First-principles data

r2SCAN, of the electrons alone, at long wavelengths gives HfOF2 in P4/mmm an optical index n of 1.646 and a birefringence of 0.375.

r2SCAN, of the electrons alone, at long wavelengths gives KLuF4 (potassium lutetium fluoride) in Cmcm an optical index n of 1.390 and a birefringence of 0.002.

PBEsol, of the electrons alone, at long wavelengths predicts that LiCdInS2 in R3m has an optical index n of 2.694 and a birefringence of 0.095.

r2SCAN, of the electrons alone, at long wavelengths gives AgPt(CN)3 in Cc an optical index n of 1.785 and a birefringence of 0.161.

r2SCAN, of the electrons alone, at long wavelengths predicts that MgZrF6 (magnesium zirconium fluoride) in R-3 has an optical index n of 1.413 and a birefringence of 0.001.

r2SCAN, of the electrons alone gives KHg2ScTe4 (potassium mercury scandium telluride) in C2/m an optical index n of 2.977 and a birefringence of 1.017.

r2SCAN, of the electrons alone, at long wavelengths predicts that Sm3BiO7 (samarium bismuth oxide) in Amm2 has an optical index n of 2.134 and a birefringence of 0.031.

r2SCAN, of the electrons alone, at long wavelengths gives Mg2WRe2O12 (magnesium tungsten rhenium oxide) in P21/c an optical index n of 1.615 and a birefringence of 0.013.

r2SCAN, of the electrons alone, at long wavelengths predicts that Cs3Pb2F7 (cesium lead fluoride) in Pc has an optical index n of 1.615 and a birefringence of 0.021.

r2SCAN, of the electrons alone, at long wavelengths gives Ba3Ga3NbSi2O14 in P321 an optical index n of 1.839 and a birefringence of 0.057.

r2SCAN, of the electrons alone, at long wavelengths predicts that KTa3O5F6 in P-6 has an optical index n of 1.666 and a birefringence of 0.355.

r2SCAN, of the electrons alone, at long wavelengths gives Li2BaSnS4 (lithium barium tin sulfide) in I-42m an optical index n of 2.138 and a birefringence of 0.005.